Calculated properties

We ran HISS on Ba2SiGeSe6 in C2 and found that its calculated Eg is 2.85 eV.

When RbIF2 in P6_3/mmc (fixed CsIF2 cell) is calculated with HSE06, the calculated lowest direct bandgap is 3.696 eV.

When RbLiZrF6 in P312 is calculated with MS-PBEl, the calculated Eg is 7.47 eV.

When HfTi5C3 in P31m is calculated with HSE06, the formation energy from the elements is -0.73 eV atom⁻¹.